Computed values

Within r2SCAN meta-GGA, Al2ZnPtCa in I4mm is found to have a resistivity times mean free path, ρλ (along c) of 13.95 10⁻¹⁶ Ω m².
ZnPd2Y3 in P4/mmm was studied in r2SCAN meta-GGA, where its resistivity times mean free path, ρλ (along c) equals 23.26 10⁻¹⁶ Ω m².
Within r2SCAN meta-GGA, Al3CuNiRu in P4mm is found to have a resistivity times mean free path, ρλ (along c) of 14.02 10⁻¹⁶ Ω m².
Within r2SCAN meta-GGA, SrCdSi in I-4m2 is found to have a resistivity times mean free path, ρλ (along c) of 58.28 10⁻¹⁶ Ω m².
MgAg2Zn3 in P6/mmm (on the lattice of MgPd2Zn3) was studied in r2SCAN meta-GGA, where its resistivity times mean free path, ρλ (along c) equals 9.464 10⁻¹⁶ Ω m².
Zr2N in I41/amd was studied in DFT (PBEsol), where its resistivity times mean free path, ρλ (along c) equals 22.62 10⁻¹⁶ Ω m² and its energy relative to the P42/mnm structure equals 2.16 meV/atom.
ZnRu2Sc3 in P4/mmm was studied in r2SCAN meta-GGA, where its resistivity times mean free path, ρλ (along c) equals 9.631 10⁻¹⁶ Ω m².
Within r2SCAN meta-GGA, SnAgCu in P4/nmm (in the unit cell of CuInSn) is found to have a resistivity times mean free path, ρλ (along c) of 12.46 10⁻¹⁶ Ω m².